Simulation summary

compound  case  theory  min. d(Au–Au), intracluster [Å]  shortest distance to a surface O atom [Å]  sum of the Bader charges of the cluster atoms [e]  μ_spin(cluster), Hirshfeld [μ_B]  energy to detach the cluster from the support with its shape held frozen (positive if bound) [eV]
a 5-atom Au cluster on hydroxylated monoclinic HfO2(-111), with 2.3 terminal OH and 2.3 bridging OH per nm²  lowest flat-lying form  r2SCAN+rVV10  2.57  2.23  -0.18  0.8  3.85